Calculated properties

binary-encounter-Bethe (BEB) theory on Hartree-Fock orbitals with an ωB97M-V threshold run on gaseous PBr, name: phosphorus monobromide (remark: this method missed its lab check) finished: peak electron-impact total ionization cross section (TICS) = 7.82 Å²
binary-encounter-Bethe (BEB) theory on G0W0 levels//ωB97X-D3(BJ) run on gaseous SnHMe3, name: hydridotrimethyltin (remark: this method missed its lab check) finished: peak electron-impact total ionization cross section (TICS) = 14.5 Å²
binary-encounter-Bethe (BEB) theory on Hartree-Fock orbitals with an ωB97M-V threshold run on gaseous GaCl(NEtMe), name: chloro(ethylmethylamido)gallium (remark: this method missed its lab check) finished: peak electron-impact total ionization cross section (TICS) = 16.1 Å²
binary-encounter-Bethe (BEB) theory on G0W0 levels//ωB97X-D3(BJ) run on gaseous CoF, name: cobalt monofluoride (remark: not checked against measurements; a ground state's spin is unsure; spin-contaminated) finished: peak electron-impact total ionization cross section (TICS) = 5.67 Å², peak position of the electron-impact ionization cross section = 113 eV
binary-encounter-Bethe (BEB) theory on Hartree-Fock orbitals with an ωB97M-V threshold run on gaseous SbMe2(NHMe), name: dimethyl(methylamido)antimony (remark: this method missed its lab check) finished: peak electron-impact total ionization cross section (TICS) = 16.0 Å²
binary-encounter-Bethe (BEB) theory on Hartree-Fock orbitals with an ωB97M-V threshold run on gaseous TeI2, name: tellurium diiodide (remark: this method missed its lab check) finished: peak electron-impact total ionization cross section (TICS) = 15.6 Å²
binary-encounter-Bethe (BEB) theory on Hartree-Fock orbitals with an ωB97M-V threshold run on gaseous Sn(vinyl), name: vinyltin (remark: this method missed its lab check) finished: peak electron-impact total ionization cross section (TICS) = 9.99 Å²
binary-encounter-Bethe (BEB) theory on G0W0 levels//ωB97X-D3(BJ) run on gaseous Rh(acac)(C4H6), name: (acetylacetonato)(butadiene)rhodium (remark: not checked against measurements) finished: peak electron-impact total ionization cross section (TICS) = 34.5 Å², peak position of the electron-impact ionization cross section = 76 eV